DFT results

Formula, Symmetry, Case, Method, Electronic density of states near the Fermi level (within about 0.2 eV) [states/eV per atom]
CuBi, Pmma, "sheet, 1 layer", rVV10, 0.300
La6CSb2, -, "slab model of the (111) surface, ca. 12 Å thick, in the ordered crystal's own setting", DFT (PBEsol), 1.240
AgCu7, "I4/mmm, #139", "(100) facet, film thickness 9.1 Å", r2SCAN meta-GGA, 0.276
PtPd4Bi, -, "slab model of the (010) surface, ≈8-Å-thick layer with the outermost Pd substituted by Au, indices in the ordered crystal's lattice basis", r2SCAN meta-GGA, 0.566